DFT results

Sm-Mn-Sn compound SmMn6Sn6 [No. 191], (11-22) slab / RPBE / surface energy γ: 0.97 J/m^2
Cu2ZnSnTe3Se [P1], (012) surface / r2SCAN+rVV10 / surface energy γ: 0.54 J/m^2
EuPd2Al3 [P6/mmm], (0001) surface / r2SCAN / surface energy γ: 1.35 J/m^2
Hf3Ni3Sb4 (hafnium nickel antimonide) [No. 220], (211) slab, non-spin-polarized / r2SCAN+rVV10 (remark: may be polar) / surface energy γ: 1.61 J/m^2
B3O6Sc [No. 72], (100) slab / r2SCAN / surface energy γ: 0.67 J/m^2
La-Ni-Sn compound La3Ni3Sn4 [No. 220], (411) slab, non-spin-polarized / r2SCAN / surface energy γ: 0.96 J/m^2
Al2CTe [No. 33], (110) slab / r2SCAN / surface energy γ: 0.97 J/m^2
Li2CuP (lithium copper phosphide) [No. 194], (0001) slab / r2SCAN+rVV10 / surface energy γ: 0.57 J/m^2
CsSmO2 (cesium samarium oxide) [No. 194], (0001) slab / r2SCAN / surface energy γ: 0.36 J/m^2
Mg-Zn compound Mg2Zn7 [No. 166], (10-10) slab / r2SCAN / surface energy γ: 0.92 J/m^2
Zr-Zn compound ZrZn3 [No. 194], (0001) slab / r2SCAN / surface energy γ: 1.55 J/m^2
Mg-Pd-In compound MgPd2In3 [No. 63], (010) slab / r2SCAN / surface energy γ: 0.99 J/m^2